First-principles data

formula & system & functional & remark & result \\
\hline
magnesium- and titanium-codoped wurtzite AlN, with 8.33% and 8.33% of cation sites occupied, respectively & (0001)-oriented film at +3% biaxial strain, single Al40Mg4Ti4N48 special quasirandom structure, lowest unconstrained polarization-switching path found for 48 formula units & HSE06 on r2SCAN+rVV10 geometries & - & calculated E_gap (at the transition state) 2.82 eV \\
bare monoclinic HfO2(-111) & O atom (bonded to C, and to Hf of the surface; O-C 1.19 Å, O-surface Hf 2.32 Å) of intact adsorbed CoCp(CO)2, coverage 0.76 per nm² & HSE06 ΔSCF on r2SCAN+rVV10 geometries & its lab check passed, but had no case like this & BE(O 1s) relative to E_vac of the surface prior to adsorption (single-line experimental calibration) 538.17 eV; O 1s CLS relative to the substrate component 2.69 eV \\
SiI* on Si-terminated TaSi2(10-12) precovered with 15.7 Si*/nm² & cell cross-section 1.53 nm^2 & optB88-vdW//rev-vdW-DF2 & the same calculation in rev-vdW-DF2 missed its lab check on clean surfaces; the surface itself rearranges; the layer rearranges into a lower form than its reference; the layer is metastable & energy of formation from SiH4(g), HI(g) and H2(g) -1.33 eV; adsorption energy penalty vs. the clean surface (positive = weaker binding) 0.23 eV \\
corundum (Al2O3) & C_O-V_O pair, net magnetization 0 μB (q = +2), 1 μB (q = +1), metastable geometry for q = +1 & DD-r2SCAN & it has rearranged away from the named sites; a lower electronic state was found; the carrier changes its orbital on the way; such barriers missed their lab check, and real ones can be far lower & electron capture barrier from Marcus theory (initial charge state +2) 0.94 eV \\